DFT results

Calculations on a 2D slab of bismuth thiobromide (space group P21/m) (2 layers) with r2SCAN+D3(BJ) yield a hole effective mass (harmonic mean over directions) of 1.337 m0.
With PBEsol, we obtain for the rubidium copper gold chloride Rb2CuAuCl6 (space group I4/mmm) a hole effective mass (harmonic mean over directions) of 0.264 m0, a GH of 7.58 GPa, an aggregate Young's modulus Y (VRH) of 20.12 GPa, a C11 of 36.76 GPa and a C12 of 18.01 GPa.
Calculations on a 2D slab of GeSbTe (space group Pnna) (1 layer) with r2SCAN+D3(BJ) yield a hole effective mass (harmonic mean over directions) of 0.661 m0.
With r2SCAN, we obtain for ordered Ga0.6Al0.4As0.8Sb0.2 (space group Cm) a hole effective mass (harmonic mean over directions) of 0.179 m0.
Calculations on SrGeN2 (space group P21/c) with SCAN+rVV10 (remark: doubtful) yield a hole effective mass (harmonic mean over directions) of 1.919 m0.
With r2SCAN, we obtain for Cs2GeCl5I (space group I4mm) a hole effective mass (harmonic mean over directions) of 1.150 m0, a GH of 6.48 GPa, an aggregate Young's modulus Y (VRH) of 16.41 GPa, a C11 of 22.29 GPa, a C12 of 6.49 GPa and a C13 of 8.68 GPa.
Calculations on the calcium magnesium oxide Ca2MgO3 (space group P-3m1) with rev-vdW-DF2 yield a hole effective mass (harmonic mean over directions) of 0.907 m0.
Calculations on Ca3CdZn2N2As2 (space group Pm) with r2SCAN yield a hole effective mass (harmonic mean over directions) of 0.151 m0.